DFT results

[r2SCAN] orthorhombic strontium nitride fluoride in Pnma: formation energy = -2.04 eV atom⁻¹
[r2SCAN+rVV10] orthorhombic bismuth metasilicate in Cmc2_1: formation energy = -2.05 eV atom⁻¹
[r2SCAN] monoclinic barium tellurite in P2_1/m: formation energy = -2.10 eV atom⁻¹
[r2SCAN] trigonal TaVAuC in P-3m1: formation energy = -0.41 eV atom⁻¹